DFT results

Formula & Case & Method & Remark & Result \\
\hline
CH$_{3}$CHCH$_{2}$/Co(0001) & - & rev-vdW-DF2 & this method missed its lab check & adsorption energy E$_{ads}$ (negative = bound) -1.15 eV; energy of formation from CH$_{4}$(g) and H$_{2}$(g) 1.68 eV \\
SiH2(NEt2)2 adsorbed on hydroxylated monoclinic HfO2(-111), with 2.3 terminal OH, 2.3 bridging OH and 2.3 H2O per nm² & 0.57 intact molecules per nm² & r2SCAN+rVV10 & not checked against measurements & adsorption energy (negative if bound) -1.10 eV \\
CH3CH(CH3)OH adsorbed on Al-terminated Al3Ti(110) & - & optB88-vdW//rev-vdW-DF2 & the same calculation in rev-vdW-DF2 missed its lab check & adsorption energy E$_{ads}$ (negative = bound) -0.89 eV; formation energy taking CH$_{4}$(g), H$_{2}$O(g) and H$_{2}$(g) as reference states 1.23 eV \\
HCl adsorbed on Ir(111) precovered with 5.8 O per nm² & 1.03 nm² cell & rev-vdW-DF2 & this method missed its lab check on clean surfaces; an adsorbed state may be short-lived & adsorption energy E$_{ads}$ (negative = bound) -0.50 eV; E$_{ads}$ − E$_{ads}$(clean surface), positive if weaker -0.23 eV \\
adsorbed C$_{2}$H$_{4}$ on Al-terminated θ-CuAl$_{2}$(001) & - & RPBE//rev-vdW-DF2 & the same calculation in rev-vdW-DF2 missed its lab check & adsorption energy E$_{ads}$ (negative = bound) -0.69 eV; energy of formation from CH$_{4}$(g) and H$_{2}$(g) 1.74 eV \\
C$_{2}$H$_{4}$ adsorbate on non-crystalline Al$_{2}$O$_{3}$ with an areal density of 7.2 OH groups per nm² & 0.90 intact molecules per nm² & ωB97M-V//r2SCAN+rVV10 & not checked against measurements; one small patch, and a learned potential made the glass; the surface is metastable, as it has a lower form & adsorption energy (negative if bound) -0.49 eV \\
H2O adsorbed on Rh(111) & - & optB88-vdW//rev-vdW-DF2 & the same calculation in rev-vdW-DF2 missed its lab check & adsorption energy E$_{ads}$ (negative = bound) -0.51 eV \\
CH3I adsorbed on Al/Co-terminated CoAl(110) & - & rev-vdW-DF2 & this method missed its lab check & adsorption energy E$_{ads}$ (negative = bound) -1.02 eV; formation energy taking CH$_{4}$(g), HI(g) and H$_{2}$(g) as reference states -0.37 eV \\
adsorbed SiH$_{2}$Cl$_{2}$ on a NiSi(111) surface terminated by nickel and silicon and already carrying 1.9 acetylacetonate ligands per square nanometer & 1.54 nm² cell, acac: acetylacetonate & optB88-vdW//rev-vdW-DF2 & the same calculation in rev-vdW-DF2 missed its lab check on clean surfaces & adsorption energy E$_{ads}$ (negative = bound) -0.48 eV \\
BCl3 adsorbed on 4H-SiC(0001), with one H on each top Si atom & coverage 1.02 per nm², intact & ωB97M-V//r2SCAN+rVV10 & not checked against measurements & adsorption energy (negative if bound) -0.34 eV \\
BF$_{3}$ adsorbed on the clean MgO(100) surface & 0.71 intact molecules per nm² & rev-vdW-DF2//r2SCAN+rVV10 & not checked against measurements & adsorption energy (negative if bound) -1.95 eV \\
Ru(dmpd)2 adsorbed on Ru(0001) precovered with 7.5 O per nm² & 1.59 nm² cell, dmpd: 2,4-dimethylpentadienyl & rev-vdW-DF2 & this method missed its lab check on clean surfaces & adsorption energy E$_{ads}$ (negative = bound) -1.12 eV; E$_{ads}$ − E$_{ads}$(clean surface), positive if weaker 0.00 eV \\
atomic S adsorbed on Si(100)-(2×1), with one OH and one H on each dimer, and every OH on the same side of the row & coverage 0.85 per nm² & r2SCAN+rVV10 & not checked against measurements; a bond of the surface opens & adsorption energy (negative if bound) -4.66 eV \\
Mo(NMe2)4 adsorbed on amorphous SiO2 with 2.1 OSiMe3 and 2.1 OH per nm² & 0.69 intact molecules per nm² & r2SCAN+rVV10 in VASP & not checked against measurements; one small patch, and a learned potential made the glass; the surface is metastable, as it has a lower form & adsorption energy (negative if bound) -0.74 eV \\
SiHMe3 adsorbed on Ge(100)-(2×1), with one Cl on each dimer atom & 0.78 intact molecules per nm² & RPBE-D3//r2SCAN+rVV10 & not checked against measurements & adsorption energy (negative if bound) -0.27 eV \\
SiMe4 adsorbed on bare AlN(10-10) & 1.08 intact molecules per nm² & RPBE-D3//r2SCAN+rVV10 & not checked against measurements; at best metastable, as a reacted form is lower in r2SCAN+rVV10 & adsorption energy (negative if bound) -0.87 eV \\
AlMe2(OiPr) adsorbed on bare RuAl(110) & 1.00 intact molecules per nm² & vdW-DF2 & the same calculation in r2SCAN+rVV10 missed its lab check; counts from the monomer, though the vapour can be largely dimers; at best metastable, as a reacted form is lower in r2SCAN+rVV10 & adsorption energy (negative if bound) -1.42 eV \\
H$_{2}$S adsorbed on the clean m-ZrO$_{2}$($\bar{1}$11) surface & 0.75 intact molecules per nm² & ωB97M-V//r2SCAN+rVV10 & not checked against measurements; at best metastable, as a reacted form is lower in r2SCAN+rVV10 & adsorption energy (negative if bound) -0.79 eV \\
SiPh(OMe)3 adsorbed on TiN(111), with a full layer of O in the places of the next N, and H on one O in three & 0.62 intact molecules per nm² & r2SCAN+rVV10 & not checked against measurements; an idealized termination & adsorption energy (negative if bound) -1.41 eV \\
CH$_{3}$F on a β-Si$_{3}$N$_{4}$(0001) substrate with NH$_{2}$ and NH areal densities of 6.0 and 6.0 nm⁻², respectively & 0.67 intact molecules per nm² & RPBE-D3//r2SCAN+rVV10 & not checked against measurements & adsorption energy (negative if bound) -0.26 eV \\
Al(N(CH3)2)2(EtCp) adsorbed on Al/Ni-terminated NiAl(110) & - & r2SCAN+rVV10//rev-vdW-DF2 & the same calculation in rev-vdW-DF2 missed its lab check & adsorption energy E$_{ads}$ (negative = bound) -2.76 eV; formation energy (reference phases: Al(s), CH$_{4}$(g), NH$_{3}$(g), H$_{2}$(g)) 8.95 eV \\
MoF$_{5}$* on H-precovered Mo(110), 10.7 H nm⁻² & lateral cell area: 1.12 nm² & RPBE//rev-vdW-DF2 & the same calculation in rev-vdW-DF2 missed its lab check on clean surfaces; an adsorbed state may be short-lived & adsorption energy E$_{ads}$ (negative = bound) -1.47 eV \\
adsorbed SiBr$_{2}$I$_{2}$ on Si-terminated tetragonal MoSi$_{2}$(112) & - & RPBE//rev-vdW-DF2 & the same calculation in rev-vdW-DF2 missed its lab check; an adsorbate has partly split & adsorption energy E$_{ads}$ (negative = bound) -0.59 eV; E$_{f}$ (vs. HBr(g), SiH$_{4}$(g), HI(g), H$_{2}$(g)) -3.06 eV \\
W(CO)6 adsorbed on Si0.5Ge0.5(100), with OH on each dimer's Si and H on its Ge, on alternate sides of the row & coverage 0.82 per nm², intact & r2SCAN+rVV10 & not checked against measurements; one random arrangement of the alloy & adsorption energy (negative if bound) -0.63 eV \\
SiH$_{3}$N(CH$_{3}$)$_{2}$/PtSi(011), Si-terminated, axes b < a < c & - & RPBE//rev-vdW-DF2 & the same calculation in rev-vdW-DF2 missed its lab check & adsorption energy E$_{ads}$ (negative = bound) -0.31 eV; E$_{f}$ (vs. CH$_{4}$(g), NH$_{3}$(g), SiH$_{4}$(g), H$_{2}$(g)) 1.82 eV \\
SiMe3(NHSiMe3) adsorbed on a free monolayer of h-BN & 0.74 intact molecules per nm² & HSE06-D3//r2SCAN+rVV10 & not checked against measurements & adsorption energy (negative if bound) -0.58 eV \\
Mo(CO)6 on freestanding 1L-WSe2 & adsorbed as the whole molecule, 0.66 per square nanometre & RPBE-D3//r2SCAN+rVV10 & not checked against measurements & adsorption energy (negative if bound) -0.45 eV \\
O$_{2}$ on Al/Rh-terminated RhAl(110) & - & RPBE//rev-vdW-DF2 & the same calculation in rev-vdW-DF2 missed its lab check; some starts fell apart, so it may be short-lived & adsorption energy E$_{ads}$ (negative = bound) -0.70 eV; energy of formation from H$_{2}$O(g) and H$_{2}$(g) 4.02 eV \\
HfCp(NMe2)3 adsorbed on bare amorphous InGaZnO4 & coverage 0.86 per nm², intact & r2SCAN+rVV10 & not checked against measurements; one small patch, and a learned potential made the glass & adsorption energy (negative if bound) -3.61 eV \\
H$_{2}$ on Mo/N-terminated β-Mo$_{2}$N(001) & - & RPBE//rev-vdW-DF2 & the same calculation in rev-vdW-DF2 missed its lab check & adsorption energy E$_{ads}$ (negative = bound) -0.33 eV \\
HI adsorbate on NbSi$_{2}$(10$\bar{1}$2), Si-terminated & - & rev-vdW-DF2 & this method missed its lab check & adsorption energy E$_{ads}$ (negative = bound) -0.38 eV \\
atomic O adsorbed on amorphous Si2N2O with 1.7 NH2, 3.4 OH and 3.4 NH per nm² & coverage 0.85 per nm² & rev-vdW-DF2//r2SCAN+rVV10 & not checked against measurements; one small patch, and a learned potential made the glass; the surface is metastable, as it has a lower form; a bond of the surface opens & adsorption energy (negative if bound) -3.69 eV; adsorption energy referenced to half a gas-phase O$_{2}$ molecule -0.61 eV \\